DFT results

1. Cs3La3Te5S in Cm: vdW-DF (remark: doubtful: it includes the strain energy of another functional's geometry) alloy formation enthalpy from the R3m parent compounds CsLaTe₂ and CsLaS₂ 10.08 meV per atom